Compound  Symmetry  Functional  Elastic shear modulus [GPa]  Young's modulus of elasticity [GPa]
PbMoSbO4  P42/m, no. 84  r2SCAN+U+rVV10  15  43